When B3-type AlN with cation-site occupancies of 8.33% Zn and 8.33% Ge (fully relaxed, single Al40Zn4Ge4N48 SQS) is calculated with HSE06 on r2SCAN+rVV10 geometries (remark: not checked against measurements), the relative energy with respect to the wurtzite phase is 20.6 meV per formula unit.

We ran r²SCAN on layered hexagonal (held flat) GaN with Be on 16.7% of the cation sites and Zr on 16.7% of the cation sites (stress-free, one quasi-random Ga32Be8Zr8N48 cell) (remark: not checked against measurements) and found that its relative energy with respect to the wurtzite phase is 293.1 meV per formula unit.

When (Na, Y)-codoped ZnO in the rocksalt structure (16.7% and 16.7% of cation sites, respectively) (fully relaxed, single Zn32Na8Y8O48 SQS) is calculated with r2SCAN+rVV10 (remark: this method missed its lab check), the relative energy with respect to the wurtzite phase is -36.5 meV per formula unit.

We ran r²SCAN on rock salt ZnO with Li on 25% of the cation sites and In on 25% of the cation sites (stress-free, one quasi-random Zn24Li12In12O48 cell) (remark: the same calculation in r2SCAN+rVV10 missed its lab check) and found that its relative energy with respect to the wurtzite phase is -30.9 meV per formula unit.

When B3-type AlN with cation-site occupancies of 25% Mg and 25% Zr (fully relaxed, single Al24Mg12Zr12N48 SQS) is calculated with r²SCAN (remark: not checked against measurements), the relative energy with respect to the wurtzite phase is -31.5 meV per formula unit.

We ran LDA on (Be, Zr)-codoped GaN in the rocksalt structure (4.17% and 4.17% of cation sites, respectively) (fully relaxed, single Ga44Be2Zr2N48 SQS) (remark: the same calculation in r2SCAN+rVV10 missed its lab check) and found that its relative energy with respect to the wurtzite phase is 786.5 meV per formula unit.

When cubic zinc-blende AlN with 8.33% of the cations substituted by Sb (fully relaxed, single Al44Sb4N48 SQS) is calculated with LDA (remark: not checked against measurements), the relative energy with respect to the wurtzite phase is 31.1 meV per formula unit.

When Y-doped rocksalt AlN with 8.33% of the cation sites substituted (fully relaxed, single Al44Y4N48 SQS) is calculated with HSE06 on r2SCAN+rVV10 geometries (remark: the same calculation in r2SCAN+rVV10 missed its lab check), the relative energy with respect to the wurtzite phase is 300.1 meV per formula unit.

We ran LDA on layered hexagonal Al0.75Sc0.25N alloyed with Mg and Hf (8.33% and 8.33% of the cation sublattice, respectively), flat layers imposed (fully relaxed, single Al28Sc12Hf4Mg4N48 SQS) (remark: not checked against measurements) and found that its relative energy with respect to the wurtzite phase is 8.1 meV per formula unit.

When layered hexagonal (held flat) AlN with Ca on 12.5% of the cation sites and Sn on 12.5% of the cation sites (stress-free, one quasi-random Al36Ca6Sn6N48 cell) is calculated with PBEsol (remark: not checked against measurements), the relative energy with respect to the wurtzite phase is 202.7 meV per formula unit.

We ran PBEsol on Ti-doped rocksalt ZnO with Ti on 4.17% of cation sites and charge-compensating cation vacancies on 4.17% (fully relaxed, single Zn44Ti2O48 SQS) (remark: the same calculation in r2SCAN+rVV10 missed its lab check) and found that its relative energy with respect to the wurtzite phase is 162.5 meV per formula unit.

We ran HSE06 on r2SCAN+rVV10 geometries on layered hexagonal ZnO, held flat, with Y substituted on 4.17% of cation sites and 2.08% of cation sites left vacant for charge compensation (fully relaxed, single Zn45Y2O48 SQS) (remark: not checked against measurements) and found that its relative energy with respect to the wurtzite phase is 135.8 meV per formula unit.